amorphous HfO2 surface bearing 6.7 OH groups per nm², reaction O-H* + Hf(NMe2)4 → O-Hf(NMe2)3* + HNMe2 (Hf(NMe2)4 = tetrakis(dimethylamido)hafnium) at a full inhibitor layer of octylphosphonic acid (bound by OctPO3H2 + OH* → PC8H17O3* + H* + H2O; 5.0 per nm²), 1.19 nm² periodic slab, gas held at 10 Pa by transition-state theory on r2SCAN+rVV10 (remark: not checked against measurements; from a constrained structure, not a true saddle; one patch of a glass that a learned potential made; the reference layer relaxed to a lower form; with estimated vibrations) -> log₁₀ of the Arrhenius prefactor for the surface reaction starting from the adsorbed state, in s⁻¹, at 250 °C 9.9, base-10 logarithm of the unimolecular rate constant from the adsorbed state in s⁻¹ at 250 °C -138.7
SiOCH, modeled as methylated amorphous SiO2 with 2.8 Si-CH3 and 1.4 OH per nm², reaction O-H* + Ru(acac)2(CO)2 → O-Ru(acac)(CO)2* + Hacac (Ru(acac)2(CO)2 = bis(acetylacetonato)dicarbonylruthenium) at a full inhibitor layer of acetic acid (bound by AcOH + OH* → C2H3O2* + H2O; 0.7 per nm²), 1.45 nm² periodic slab, gas held at 10 Pa by transition-state theory on rev-vdW-DF2//r2SCAN+rVV10 (remark: not checked against measurements; crowded by its periodic images; from a constrained structure, not a true saddle; one patch of a glass that a learned potential made; the slab may have a lower form; the top may be a constrained point on the way into the layer; with estimated vibrations) -> common logarithm of the net per-site reaction rate in s⁻¹ at 150 °C, competition from other reactions ignored -17.3, common logarithm of the net per-site reaction rate in s⁻¹ at 250 °C, competition from other reactions ignored -14.6, common logarithm of the net per-site reaction rate in s⁻¹ at 350 °C, competition from other reactions ignored -12.8
bare (100) face of TiN, MoCl5 adsorbed on a full inhibitor layer of octylphosphonic acid (bound by OctPO3H2 → PC8H18O3* + ½ H2; 5.0 per nm²), less one molecule per cell,, 1.78 nm² periodic slab, gas held at 10 Pa by transition-state theory on optB88-vdW//r2SCAN+rVV10 (remark: not checked against measurements; each molecule is taken to wait as the bound ion; the adsorbed precursor is ionized, so this holds only at about one per cell; with estimated vibrations) -> log₁₀ of the equilibrium fractional surface coverage of the undissociated molecule at 400 °C, reactions excluded -1.7
Ru(0001) (clean surface), reaction [C6H17N2Si]* + Ru(acac)2(CO)2 → [C6H17N2Si]Ru(acac)2(CO)* + CO (Ru(acac)2(CO)2 = bis(acetylacetonato)dicarbonylruthenium) at a full inhibitor layer of bis(dimethylamino)dimethylsilane (bound by SiMe2(NMe2)2 → SiC6H17N2* + ½ H2; 1.9 per nm²), supercell area of 1.57 nm² by optB88-vdW//r2SCAN+rVV10 (remark: not checked against measurements; from a constrained structure, not a true saddle) -> transition-state energy relative to the separated reactants 1.12 eV, activation barrier from the adsorbed state 2.09 eV